Simulation summary

## Li3H3I2ClBr3 (Cm), +0.5% (001) biaxial strain
r²SCAN results
remark: without LO-TO splitting
maximum zone-center phonon frequency (no LO-TO splitting): 2749 cm-1